Calculated properties

crystal; system; functional; remark; harmonic vibrational wavenumber ν̃ [1/cm]
OH-terminated α-cristobalite SiO2(101) with 4.9 single Si-OH groups per nm²; "band of the O-C stretch of CH3 bonded to O (mixed with the Hf-O stretch of O bonded to C and Hf; the higher in wavenumber of 2 such; one mode per cell) at the reacting site after the step O-Hf(OMe)3* + H2S → O-Hf(OMe)2(SH)* + MeOH (earlier: Hf(OMe)4 monomer binds at O-H and loses OMe as MeOH), 1.6 nm² cell"; rev-vdW-DF2; "such values missed their lab check in r2SCAN+rVV10; the product may have lower forms"; 1179